DFT results

Calculations on CaGeSi4 (P-3m1, No. 164) with r²SCAN yield a shear modulus G of 52 GPa and a Young's modulus E of 126 GPa.
Calculations on MoB2 (I41/amd) with r²SCAN yield a shear modulus G of 167 GPa and a Young's modulus E of 428 GPa. As measured, MoB2 (phase not stated) has a Young's modulus of 569 GPa.
Calculations on TiGaLiGeO6 (R3, No. 146) with PBEsol yield a shear modulus G of 80 GPa and a Young's modulus E of 207 GPa.
Calculations on V2WO8 (P21/c) with r2SCAN+U yield a shear modulus G of 41 GPa and a Young's modulus E of 92 GPa.
With r2SCAN+rVV10, we obtain for the palladium telluride Pd3Te4 (R-3m, No. 166) a shear modulus G of 25 GPa and a Young's modulus E of 67 GPa.
With r²SCAN, we obtain for MgAgAs-type PtLuSb a shear modulus G of 56 GPa and a Young's modulus E of 145 GPa.
With r²SCAN, we obtain for Ni2SeO3ClF (P212121, No. 19) a shear modulus G of 41 GPa and a Young's modulus E of 103 GPa.
With r²SCAN, we obtain for ScYLi2CO2 (R3m, No. 160) a shear modulus G of 92 GPa and a Young's modulus E of 221 GPa.